First-principles data

Task: estimate the RPBE result for a single Co adatom on Cu(111) with Au in a quarter of its top layer (remark: not checked against measurements; the added element's arrangement is assumed).
Answer: lowest-barrier direction's hop activation energy 0.244 eV

Q: What does HSE06 ΔSCF on r²SCAN geometries give for the H–Ta complex (H_i–Ta_Mo) in 2H-molybdenum disulphide (space group P63/mmc, No. 194) (2H polytype, at the measured lattice, charge 0, atom: Mo with 1 H at 1.83 Å and 6 S at 2.39 to 2.44 Å, 1.8 Å from the defect) (remark: such values missed their lab check, which had only other elements)?
A: The ΔBE(Mo 3d) vs. defect-free bulk is 0.34 eV.